{"compound": "ScInC", "space_group": "R-3m", "system": "on the lattice of ScInO", "method": "r2SCAN meta-GGA", "resistivity times mean free path, ρλ (along c) [10⁻¹⁶ Ω m²]": 22.19}